Computed values

formula, system, theory, remark, "ΔE_B(O 1s, initial state) with respect to the pristine-film O average [eV]", "ΔE_B(O 1s, initial state) with respect to the same site in the defect-free cell [eV]"
a-InGaZnO4 at a low density of 5.53 g/cm³, "O atom (neighbours Ga at 1.82 Å (which has 4 O), Zn at 1.96 Å (4 O), In at 2.05 Å (5 O); 3.49 Å from the defect) at an O vacancy holding one H (charge +1; as H on metal; the missing O was bonded to 1 Ga and 2 Zn; nearest metals Ga at 1.7 Å, Zn at 1.8 Å, Zn at 2.4 Å, Zn at 3.3 Å and Zn at 3.4 Å)", DFT (r2SCAN), "not checked against measurements; a learned potential made the glass; without the cell's charged background, about 0.2 eV higher per unit of positive charge; with the core hole its sign may differ", -0.21, -0.60